SrAg2GeSe2S2 [C2]
functional: r2SCAN shifted to the HSE06 gap
calculated onset above band gap: 1.36 eV
onset of direct absorption at 10 per μm: 3.09 eV
direct absorption at 589 nm: 0.45 per μm
efficiency of an ideal solar cell 0.5 μm thick by direct absorption: 8.7 %

BiSn4TeSe2 [P2/m]
functional: r2SCAN+rVV10
field gradient Vzz (Bi): 7.77 ×10²¹ V/m²
field gradient's asymmetry (Bi): 0.92
quadrupole coupling size (Bi): 79.3 MHz
highest NQR line (Bi): 12.3 MHz
field gradient Vzz (Te): 5.85 ×10²¹ V/m²
field gradient's asymmetry (Te): 0.22

Co2ZnCaF8 [Cmmm]
functional: r2SCAN+U
mean Bader charge (Ca): 1.68 e
mean Bader charge (Zn): 1.53 e
mean Bader charge (Co): 1.56 e
mean Bader charge (F): -0.79 e

AlGa2Zn6 [C2/m]
functional: r2SCAN meta-GGA
interband ε2 (0.5 eV): 133
interband ε2 (0.75 eV): 88
interband ε2 (1 eV): 64
interband ε2 (1.25 eV): 58
interband ε2 (1.5 eV): 48
interband ε2 (2 eV): 38

BaCoPO4F [P212121]
functional: r2SCAN+U
electrons per atom (filled shells, Ba 5p): 6.0
band centre from the valence band top (filled shells, Ba 5p): -10.77 eV
electrons per atom (filled shells, Co 3d): 7.2
band centre from the valence band top (filled shells, Co 3d): -2.44 eV
electrons per atom (filled shells, P 3p): 1.1
band centre from the valence band top (filled shells, P 3p): -5.55 eV

Mg2Ag7Al2 [Imm2]
functional: r2SCAN meta-GGA
electrons per atom (filled shells, Ag 4d): 9.8
band centre from the Fermi level (filled shells, Ag 4d): -5.39 eV
electrons per atom (filled shells, Al 3p): 2.9
band centre from the Fermi level (filled shells, Al 3p): -3.37 eV

InPt6Mo [P4/mmm]
functional: r2SCAN meta-GGA
interband ε2 (3 eV): 20
interband ε2 (5 eV): 6.4

NbS2I2 [P-1]
functional: r2SCAN+rVV10
electron mass within layers: 0.88 m_e
electron density of states mass: 2.1 m_e
effective density of conduction states at 300 K: 7.5e+19 per cm³
distance to the next conduction band: 0.46 eV
hole mass: 2.2 m_e
hole mass within layers: 2.6 m_e

Pd9Ni2Mn [P4/mmm]
functional: r2SCAN meta-GGA
field gradient Vzz (Mn): -0.15 ×10²¹ V/m²
field gradient's asymmetry (Mn): 0.00
quadrupole coupling size (Mn): 1.23 MHz
highest NQR line (Mn): 0.368 MHz

Sc4PS4 [I4/m]
functional: r2SCAN meta-GGA
volume: 20 Å³ per atom

Sr2NiO4 [Fd-3m]
functional: r2SCAN+U
plasma frequency: 1.08 eV
rms Fermi velocity: 1.11 ×10⁵ m/s
resistivity times mean free path: 56.3 ×10⁻¹⁶ Ω m²
spin polarisation of current: -100 %

Ca3As2P [P-62m]
functional: r2SCAN+rVV10
elastic constant (C11): 100 GPa
elastic constant (C12): 37.1 GPa
elastic constant (C13): 25.1 GPa
elastic constant (C33): 113 GPa
elastic constant (C44): 34.9 GPa

PbO [Cmcm]
functional: r2SCAN+rVV10
formation energy: -1.2 eV per atom
expt.: PbO (litharge, tetragonal, B10 type, P4/nmm): formation enthalpy -219.2 kJ/mol (298 K)

EuCuCmTe3 [Cmcm]
functional: r2SCAN+rVV10
energy above hull: 0.0 meV/atom
cohesive energy: 4.36 eV/atom
density: 7.97 g/cm³
net moment: 7 μB per formula unit
formation energy with spin-orbit coupling: -1.315 eV/atom

NpCl4F [I4/m]
functional: r2SCAN+rVV10
electron density of states mass: 17 m_e
effective density of conduction states at 300 K: 1.8e+21 per cm³
distance to the next conduction band of its spin: 0.12 eV
hole mass: 31 m_e
hole density of states mass: 17 m_e
effective density of valence states at 300 K: 1.7e+21 per cm³

C10H12I8N2Te [C2/c]
functional: r2SCAN+rVV10 shifted to the HSE06 gap
calculated onset above band gap: 0.01 eV
onset of direct absorption at 10 per μm: 1.57 eV
direct absorption at 589 nm: 37 per μm
efficiency of an ideal solar cell 0.5 μm thick by direct absorption: 31.3 %